Simulation summary

Within r2SCAN meta-GGA, an excess helium atom in a-Ti₄₂Si₈N₅₀ (one supercell, highest-energy transition state of the easiest percolating path, with Ti atoms at 1.88, 1.96 and 2.07 Å) (remark: a learned potential made the glass) is found to have a q_Bader(He) of -0.12 e, an approximate volume change per added He atom of 6.6 Å³ and a max. displacement u_max of the host atoms (reached by Si) of 0.44 Å.